Simulation summary

Ga3AlSbPAs2 (Pm), -1.5% biaxial strain in the (001) plane by GFN1-xTB (tight binding) -> energy relative to the unstrained cell 4.108 meV/atom, mean in-plane stress, positive in tension -1.826 GPa
KNaS (Pnma, no. 62) by DFT (PBEsol) -> computed band gap 2.56 eV
ordered SnS1.25Te0.25Se0.5 (Cm, no. 8) by MS2 (remark: doubtful: it includes the strain energy of another functional's geometry) -> formation energy -0.41 eV per atom
ordered SrZr0.5Ti0.5O3 (Fm-3m, no. 225) by DFT (PBEsol) -> volume 12.9 Å³ per atom
ordered Mg0.5Zn0.5O (Cmmm, no. 65), (001) in-plane biaxial strain of +1.6%, no out-of-plane cell relaxation by PBE+D3 -> energy relative to the unstrained cell 4.100 meV/atom, mean in-plane stress, positive in tension 3.178 GPa
Sn2SbAuSe5 (P3m1, no. 156) by PET-OMAD-S (machine-learned potential) -> volume 24.0 Å³ per atom
Ga2TeS (P4/mmm) by MACE-MPA-0 (machine-learned potential) -> lowest optical phonon at the zone centre (negative if imaginary) -103.5 cm⁻¹
VSiC2 (P63mc) by DFT (PBEsol) -> volume 10.8 Å³ per atom
ordered CdSe0.25Te0.75 (P3m1, no. 156), (0001)-plane biaxial strain: -2% by DFT (r2SCAN) -> lattice constant a 4.470 Å, lattice constant c 15.18 Å, density 5.763 g/cm³, mean distance to the nearest neighbour 2.750 Å, shortest distance from Se to its first shell of neighbours 2.654 Å, longest distance from Se to its first shell of neighbours 2.703 Å
Al3As2Sb (I-4m2, no. 119), in the Ga3As2Sb lattice by PBE0 -> computed smallest direct gap 2.603 eV
ordered NiP0.5As0.5 (Amm2, no. 38), Amm2 configuration, 39% heteroatomic pairs by DFT (PBEsol) -> volume 13.0 Å³ per atom
Al3PAsSb (P3m1) by DFT (PBEsol) (remark: without LO-TO splitting) -> highest zone-center phonon frequency 425 cm⁻¹
Cs2LuAgI6 (Fm-3m, no. 225), under +1.5% shear between [110] and [001] by HSE06@PBE -> computed band gap 3.15 eV
MoP (P-6m2), at 2.5 GPa by DFT-LDA -> density of states within about 0.2 eV of the Fermi level 0.371 states/eV per atom, mean Fermi velocity 6.472 10⁵ m/s
B7N4P3 (R3m, no. 160), (0001)-plane biaxial strain: -0.75% by GFN1-xTB (tight binding) -> energy relative to the unstrained cell 1.640 meV/atom, mean in-plane stress, positive in tension -4.211 GPa
Al4C2Ge (R3m, no. 160), external pressure of 3 GPa by DFT (PBE) -> density of states at the Fermi level 0.245 states/eV per atom